Simulation summary

formula; system; functional; remark; result
AlH2(CH3) on Al-terminated Ni2Al3(10-11); -; rev-vdW-DF2; this method missed its lab check; "adsorption energy (negative if bound) -2.30 eV; formation energy (against Al(s), CH4(g) and H2(g)) -0.72 eV"
HCOOH adsorbed on Mo(110) precovered with 4.5 N(CH3)2 per nm²; 1.12 nm² cell; r2SCAN+rVV10//rev-vdW-DF2; "the same calculation in rev-vdW-DF2 missed its lab check on clean surfaces; the layer rearranges into a higher form than its reference, and a lower one may exist"; "adsorption energy (negative if bound) -1.20 eV; change in adsorption energy from the clean surface (positive if weaker) 0.74 eV"
NF3 on clean monoclinic HfO2(001); coverage 0.95 per nm², intact; HSE06-D3//r2SCAN+rVV10; "not checked against measurements; the surface is metastable, as it has a lower form; at best metastable, as a reacted form is lower in r2SCAN+rVV10"; adsorption energy (negative if bound) -0.23 eV
AlCl3 adsorbed on Al-terminated RuAl(100) precovered with 1.9 tmm per nm²; 1.07 nm² cell, tmm: trimethylenemethane; optB88-vdW//rev-vdW-DF2; the same calculation in rev-vdW-DF2 missed its lab check on clean surfaces; "adsorption energy (negative if bound) -2.64 eV; change in adsorption energy from the clean surface (positive if weaker) -0.06 eV"
atom of iodine bound to the silicon-terminated (10-12) face of TaSi2 already covered with 9.2 chlorine atoms per square nanometer; 1.53 nm² cell; r2SCAN+rVV10//rev-vdW-DF2; "the same calculation in rev-vdW-DF2 missed its lab check on clean surfaces; the surface itself rearranges; the layer has a lower arrangement that the search missed; may include a further rebuilding of the surface; the layer is metastable"; "adsorption energy (negative if bound) -1.18 eV; change in adsorption energy from the clean surface (positive if weaker) 1.63 eV"
O2 on hydroxylated monoclinic ZrO2(001) with 7.5 bridging OH per nm²; coverage 0.93 per nm², intact; RPBE-D3//r2SCAN+rVV10; not checked against measurements; adsorption energy (negative if bound) -0.09 eV
(CH3)3CNH2 adsorbed on Rh(111) precovered with 1.9 acac per nm²; 1.57 nm² cell, acac: acetylacetonate; rev-vdW-DF2; this method missed its lab check on clean surfaces; adsorption energy (negative if bound) -1.39 eV
PF3/RhAl(110) adsorption system (Al/Rh-terminated, 5.9 Al(CH3)/nm² preadsorbed); 1.01 nm² cell; optB88-vdW//rev-vdW-DF2; "the same calculation in rev-vdW-DF2 missed its lab check on clean surfaces; the layer rearranges into a higher form than its reference, and a lower one may exist"; "adsorption energy (negative if bound) -0.88 eV; change in adsorption energy from the clean surface (positive if weaker) 0.82 eV"
Ru(CO)4 on CO-precovered Ru(0001) (3.9 CO/nm²); 1.02 nm² cell; RPBE//rev-vdW-DF2; "the same calculation in rev-vdW-DF2 missed its lab check on clean surfaces; a ligand is bound by another atom than usual; an adsorbed state may be short-lived"; adsorption energy (negative if bound) -1.61 eV
AlI3 on Al/Ir-terminated IrAl(110) with 15.6 preadsorbed Ir atoms per nm²; 1.02 nm² cell; r2SCAN+rVV10//rev-vdW-DF2; "the same calculation in rev-vdW-DF2 missed its lab check on clean surfaces; a bond is so stretched that an adsorbate may be little more than its pieces; an adsorbed state may be short-lived; it may split as it lands"; adsorption energy (negative if bound) -4.19 eV
adsorbed TiF4 on the Al-terminated γ-phase TiAl(110) slab with a preadsorbed H coverage of 8.8 nm⁻²; 1.37 nm² cell; optB88-vdW//rev-vdW-DF2; the same calculation in rev-vdW-DF2 missed its lab check on clean surfaces; "adsorption energy (negative if bound) -2.88 eV; change in adsorption energy from the clean surface (positive if weaker) -0.22 eV"
CH3 adsorbed on the CH3O-precovered Si-terminated NbSi2(10-12) surface (7.8 CH3O/nm²); 1.53 nm² cell; RPBE//rev-vdW-DF2; "the same calculation in rev-vdW-DF2 missed its lab check on clean surfaces; the surface itself rearranges; the layer rearranges into a higher form than its reference, and a lower one may exist"; "adsorption energy (negative if bound) -0.86 eV; change in adsorption energy from the clean surface (positive if weaker) 1.17 eV"
Zr(NEtMe)4 adsorbed on bare GaN(10-10); coverage 0.55 per nm², intact; HSE06-D3//r2SCAN+rVV10; "not checked against measurements; partly dissociated, with a bond stretched by over 18%"; adsorption energy (negative if bound) -5.01 eV
adsorbed Si3H8 on Si-terminated CoSi2(111) carrying 9.0 pre-adsorbed Cl per nm²; 1.12 nm² cell; RPBE//rev-vdW-DF2; "the same calculation in rev-vdW-DF2 missed its lab check on clean surfaces; the surface itself rearranges; may include a further rebuilding of the surface"; "adsorption energy (negative if bound) 0.21 eV; change in adsorption energy from the clean surface (positive if weaker) -0.07 eV"
SiMe3(NMe2) adsorbed on bare tetragonal SrTiO3(001), TiO2-ended; coverage 0.83 per nm², intact; rev-vdW-DF2//r2SCAN+rVV10; "not checked against measurements; the real surface's reconstruction is left out; at best metastable, as a reacted form is lower in r2SCAN+rVV10"; adsorption energy (negative if bound) -1.38 eV
ScCp3 adsorbed on Al/Sc-terminated Al3Sc(111) precovered with 6.9 H per nm²; 2.03 nm² cell; rev-vdW-DF2; "this method missed its lab check on clean surfaces; the surface itself rearranges; the search may have missed a lower arrangement of the layer"; "adsorption energy (negative if bound) -0.98 eV; change in adsorption energy from the clean surface (positive if weaker) 0.49 eV"
O2 adsorbed on fluorinated anatase TiO2(001), with 4.7 terminal F per nm²; coverage 0.78 per nm², intact; rev-vdW-DF2//r2SCAN+rVV10; "not checked against measurements; the real surface's reconstruction is left out"; adsorption energy (negative if bound) -0.11 eV
Hf(N(CH3)2)4 adsorbed on Si-terminated HfSi(210) (axes b < c < a); -; optB88-vdW//rev-vdW-DF2; the same calculation in rev-vdW-DF2 missed its lab check; "adsorption energy (negative if bound) -2.88 eV; formation energy (against Hf(s), CH4(g), NH3(g) and H2(g)) 2.49 eV"
N2 on the (111) face of fluorinated bixbyite In2O3 with 3.4 bridging F/nm²; coverage 0.56 per nm², intact; ωB97M-V//r2SCAN+rVV10; not checked against measurements; adsorption energy (negative if bound) -0.26 eV
Ni(CO)4 adsorbed on the H-precovered (10.7 nm⁻²), Al/Ni-terminated NiAl(110) surface; 0.94 nm² cell; optB88-vdW//rev-vdW-DF2; "the same calculation in rev-vdW-DF2 missed its lab check on clean surfaces; the layer rearranges into a higher form than its reference, and a lower one may exist"; "adsorption energy (negative if bound) -0.95 eV; change in adsorption energy from the clean surface (positive if weaker) 0.71 eV"
Ir(EtCp)(cod) adsorbed on Ir(211) precovered with 1.1 (EtCp) per nm²; 1.82 nm² cell, cod: 1,5-cyclooctadiene; RPBE//rev-vdW-DF2; "the same calculation in rev-vdW-DF2 missed its lab check on clean surfaces; the layer rearranges into a higher form than its reference, and a lower one may exist; an adsorbate's ring lies on the surface, and has nearly left its metal; the search may have missed a lower arrangement of the layer"; "adsorption energy (negative if bound) 0.41 eV; change in adsorption energy from the clean surface (positive if weaker) 1.02 eV"
Al(111) with adsorbed AsH3 and no other surface species or termination layer; coverage 0.91 per nm², intact; rev-vdW-DF2; the same calculation in r2SCAN+rVV10 missed its lab check; adsorption energy (negative if bound) -0.28 eV
EtSH adsorbed on hydroxylated α-Al2O3(0001), with 5.1 terminal OH and 5.1 bridging OH per nm²; coverage 0.73 per nm², intact; ωB97M-V//r2SCAN+rVV10; not checked against measurements; adsorption energy (negative if bound) -0.63 eV
TaF5 adsorbed on the CH3CH(CH2)CH3-precovered Al-terminated Al3Ta(110) surface (3.6 CH3CH(CH2)CH3/nm²); 1.4 nm² cell; optB88-vdW//rev-vdW-DF2; "the same calculation in rev-vdW-DF2 missed its lab check on clean surfaces; the layer rearranges into a higher form than its reference, and a lower one may exist; an adsorbed state may be short-lived"; "adsorption energy (negative if bound) -1.38 eV; change in adsorption energy from the clean surface (positive if weaker) 0.96 eV"